[PBEsol] monoclinic La4O12Si2Y in Cm, #8: density of states within about 0.4 eV of the Fermi energy = 0.586 states/eV per atom, G_Hill = 58.40 GPa, VRH Young's modulus = 155.1 GPa, Γ-point frequency of the computational cell's topmost phonon branch = 684.8 cm⁻¹, Poisson's ratio (Voigt–Reuss–Hill average) = 0.328, polycrystalline P-wave velocity = 6.315 km/s
[r2SCAN+D3(BJ)-ATM] orthorhombic BaGa3Mg in F222, #22: density of states within about 0.4 eV of the Fermi energy = 0.330 states/eV per atom
[mBEEF] cubic Ag2C in Fm-3m, #225: density of states within about 0.4 eV of the Fermi energy = 0.515 states/eV per atom
[HSE06] tetragonal Ba3In4N4Sr in I4mm, #107: density of states within about 0.4 eV of the Fermi energy = 0.170 states/eV per atom, mixing energy relative to SrInN and BaInN in the P4/nmm structure = 13.91 meV per atom
[PBEsol] Ba2AlNi3Ge4 in C222: density of states within about 0.4 eV of the Fermi energy = 0.599 states/eV per atom, Γ-point frequency of the computational cell's topmost phonon branch = 309.2 cm⁻¹
[LDA] tetragonal InSc2Zn in P4/mmm, #123: density of states within about 0.4 eV of the Fermi energy = 0.721 states/eV per atom
[optB86b-vdW] Co2AgAl2 in Cm: density of states within about 0.4 eV of the Fermi energy = 0.852 states/eV per atom, spin polarization ratio near the Fermi energy = -37.03 %, largest single-site spin moment (m_max) = 1.033 Bohr magnetons
[PBEsol] tetragonal CoNi3Sc6Zn2 in I4mm, #107, +1.6% biaxial strain in the (001) plane: density of states within about 0.4 eV of the Fermi energy = 0.701 states/eV per atom, ΔE vs. the undeformed cell = 4.831 meV per atom, mean in-plane normal stress in the tension-positive convention = 2.966 GPa
[r2SCAN+SOC] orthorhombic Cu2In6LaY in Amm2, #38: density of states within about 0.4 eV of the Fermi energy = 0.284 states/eV per atom
[r2SCAN+rVV10] Ta6VCr2Co3 in Immm (remark: doubtful): density of states within about 0.4 eV of the Fermi energy = 0.647 states/eV per atom, spin polarization ratio near the Fermi energy = 45.39 %, largest single-site spin moment (m_max) = 1.345 Bohr magnetons
[r2SCAN+D3(BJ)] tetragonal Se2Ti3 in I4/mmm, #139: density of states within about 0.4 eV of the Fermi energy = 0.523 states/eV per atom, Γ-point frequency of the computational cell's topmost phonon branch = 335.3 cm⁻¹
[PBEsol] hexagonal HfN6Ta5 in P-6m2, #187: density of states within about 0.4 eV of the Fermi energy = 0.210 states/eV per atom
[optPBE-vdW] monoclinic ClY in C2/m, #12: density of states within about 0.4 eV of the Fermi energy = 1.126 states/eV per atom
[HSE06] tetragonal Co4NiPdY6 in I4/mmm, #139, -1.2% uniaxial strain along [100]: density of states within about 0.4 eV of the Fermi energy = 0.434 states/eV per atom, spin polarization ratio near the Fermi energy = 16.87 %, largest single-site spin moment (m_max) = 1.585 Bohr magnetons, ΔE vs. the undeformed cell = 1.078 meV per atom, axial stress under uniaxial loading (tensile positive) = -1.478 GPa
[r2SCAN+SOC] Sr2IrPtN2 in Pmmm: density of states within about 0.4 eV of the Fermi energy = 0.294 states/eV per atom
[r2SCAN] orthorhombic HgNb2Rh4Zn in Cmmm, #65: density of states within about 0.4 eV of the Fermi energy = 0.396 states/eV per atom, Γ-point frequency of the computational cell's topmost phonon branch = 228.5 cm⁻¹, mixing energy relative to NbRh2Zn and NbRh2Hg in the I4/mmm structure = 13.15 meV per atom